Neutral V_{Sr} in LaSi4Sr (I-4m2) (30-atom supercell, elemental reference states) was studied in vdW-DF3-opt2 (remark: doubtful: it includes the strain energy of another functional's geometry), where its E_form equals 3.18 eV. Within DFT-PBEsol, neutral V_{Ir} (site 3 of 3) in Ir3Rh (C2/m) (in the iridium-rich limit, using a cell of 32 atoms) is found to have an E_form of 2.14 eV.